PBEsol0 predicts that Ag2GaAlS4 (space group I-4) has a computed largest energy gap near the Fermi level of 3.307 eV and a computed E_gap (HOMO-LUMO) of 3.307 eV.

PBE+D3(BJ) predicts that Br substituting for Se (next to 3 Ti) in TiSnSe4 (space group P-3m1) (1 in 16) has an electronic DOS in a window of about ±0.4 eV centered on the Fermi energy of 0.307 states/eV per atom.

DFT (LDA) gives the (010) surface of TaNb3O8 (space group Cmmm) (3.5 Å film) a work function Φ of 5.68 eV.

DFT (LDA) gives the rock-salt SnSe (001) surface (space group Fm-3m, no. 225) (film 11.9 angstroms in thickness) a surface energy per unit area of 0.29 J m-2.

DFT-PBEsol gives the orthorhombic FeCo (010) surface (space group Cmmm, no. 65) (film 8.0 angstroms in thickness) a surface energy per unit area of 2.64 J m-2.

DFT-PBEsol gives the MnP-type PdGe (010) surface (space group Pnma, no. 62) (film 3.6 angstroms in thickness) an electronic DOS in a window of about ±0.4 eV centered on the Fermi energy of 0.581 states/eV per atom.

PET-OMAD-S (machine-learned potential) predicts that cubic ordered LiZn0.75Cd0.25As (space group P-43m, no. 215) has a shear modulus (VRH average) of 38.22 GPa, a VRH-averaged elastic modulus E of 93.52 GPa, a highest zone-center phonon frequency of the computed cell of 363.8 cm-1, a formation energy referenced to the F-43m phases of LiCdAs and LiZnAs of 6.245 meV/atom, a Poisson's ratio (Hill) of 0.223 and a speed of sound (longitudinal, polycrystalline) of 4.651 km/s.

DFT (LDA) gives a sheet of 3R-MoSSe (space group R3m) (1 layer) (remark: doubtful) an ionization potential (IP) of 6.13 eV.

RPBE predicts that the cubic Cu (111) surface (space group Fm-3m, no. 225) (film 8.4 angstroms in thickness) has a computed VBM–CBM gap of 0.00 eV. Measurements on bulk Cu (Fm-3m) find a band gap of 0 eV (a metal, no gap).

vdW-DF gives a 2D form of O1-NiO2 (3L) an EA of 7.43 eV.

HSE03 gives Sr2CaMgF8 (space group I4/mmm) a computed VBM–CBM gap of 8.21 eV.

AM05 predicts that the point defect Pb_Al in cubic AlNiCuAg (space group F-43m, no. 216) (sublattice concentration 1/8) has an electronic DOS in a window of about ±0.4 eV centered on the Fermi energy of 0.420 states/eV per atom.

DFT-PBE predicts that the (100) surface of GeSiN2O (space group P21) (4.8 Å film) has an EA of 4.25 eV.

DFT-r2SCAN gives the orthorhombic RuTiO4 (010) surface (space group Cmmm, no. 65) (film 6.6 angstroms in thickness) (remark: doubtful: the gap is so narrow that the bands may be crossed or inverted) a computed VBM–CBM gap of 0.03 eV.

DFT-PBE predicts that the (0001) surface of Lu (space group P63/mmc) (8.2 Å film) has a work function Φ of 3.28 eV. In experiments on Lu (hcp, P63/mmc), the work function is 3.3 eV.

PET-OMAD-S (machine-learned potential) predicts that tetragonal ordered In0.8Al0.2P (space group I-4, no. 82) has a shear modulus (VRH average) of 31.84 GPa, a VRH-averaged elastic modulus E of 82.64 GPa, an elastic tensor component C11 of 103.4 GPa, an elastic tensor component C12 of 46.52 GPa, an elastic tensor component C13 of 54.34 GPa and an elastic tensor component C33 of 95.60 GPa.

DFT-PBEsol predicts that the rhombohedral AuPd (11-20) surface (space group R-3m, no. 166) (film 4.2 angstroms in thickness) has an avg. NN distance rNN of 2.712 Å, a z_max − z_min of the slab's atomic positions of 2.772 Å and a minimum atomic pair distance r_min of 2.604 Å.

TPSS gives the point defect Ga_Al (next to 6 Al, 3 Hf and 3 Nb) in trigonal Al2Nb3HfC2 (space group P3m1, no. 156) (Ga doping level: 12.5%) an electronic DOS in a window of about ±0.4 eV centered on the Fermi energy of 0.346 states/eV per atom.

DFT (LDA) predicts that cubic Al4Ni3Cu (space group Im-3m, no. 229) (remark: doubtful: it includes the strain energy of another functional's geometry) has a formation energy from the elements of -0.57 eV per atom.

DFT (LDA) gives the tetragonal NiLaBN (001) surface (space group P4/nmm, no. 129) (film 22.1 angstroms in thickness) an electronic DOS in a window of about ±0.2 eV centered on the Fermi energy of 0.478 states/eV per atom.

r²SCAN0 gives rhombohedral ordered Sc0.5Ga0.5N (space group R-3m, no. 166) a computed VBM–CBM gap of 3.80 eV.

DFT-PBE gives the rhombohedral ordered Sn0.5Ge0.5 (0001) surface (space group R-3m, no. 166) (14.4-Å-thick slab passivated with hydrogen) a work function Φ of 4.58 eV.

DFT-PBEsol gives the point defect Ir_i^0 in fcc Ir (space group Fm-3m, no. 225) (27-atom cell, μi = μi(pure element)) (remark: doubtful) an E_form of 11.81 eV.

WC predicts that the orthorhombic Co2C (100) surface (space group Pnnm, no. 58) (film 10.8 angstroms in thickness) has a work function Φ of 4.40 eV.

DFT-PBEsol gives rhombohedral Al4CuRu (space group R-3m, no. 166) an atomic volume of 16.3 A^3/atom.

PET-OMat-S+D3(BJ) (machine-learned potential) gives monoclinic ordered Sb2S0.5Se0.5Te2 (space group Pm, no. 6) an atomic volume of 29.4 A^3/atom.

r²SCAN+rVV10 gives a neutral O vacancy in rhombohedral BiFeO3 (space group R3c) (40-atom cell) a net spin magnetic moment per cell of 0.000 μB and a maximum local spin moment of 3.744 μB.

AM05 gives cubic NbTiBa2O6 (space group Fm-3m, no. 225) an atomic volume of 13.1 A^3/atom.

DFT-HSE06 gives the (0001) surface of hexagonal-diamond Ge (space group P63/mmc) (16.7 Å film, hydrogen-capped) a computed VBM–CBM gap of 0.52 eV.

SevenNet-l3i5 (machine-learned potential) gives hexagonal ordered Cs3OI0.5Cl0.5 (space group P-6m2, no. 187) a K0 of 14 GPa.

DFT-r2SCAN predicts that the hexagonal In2Ca (11-20) surface (space group P63/mmc, no. 194) (film 7.3 angstroms in thickness) (remark: doubtful) has an electronic DOS in a window of about ±0.2 eV centered on the Fermi energy of 0.511 states/eV per atom.

DFT-HSE06 gives rhombohedral SiC (space group R3m, no. 160) a computed Eg (direct) of 2.908 eV. As measured, SiC (cubic, F-43m) has a smallest direct gap of 6.0 eV (300 K).